DFT results

With rev-vdW-DF2//r2SCAN+rVV10, we obtain for HfCl4 adsorbed on a full inhibitor layer of butanethiol (bound by BuSH + OH* → C4H9S* + H2O; 4.1 per nm²), less one molecule per cell, on amorphous MoO3 with 4.1 OH per nm² (a model of molybdenum's native oxide) (1.46 nm² cell) (remark: not checked against measurements; one patch of a glass that a learned potential made) a molecular adsorption energy, E(surface + molecule) − E(surface) − E(molecule) of -1.12 eV.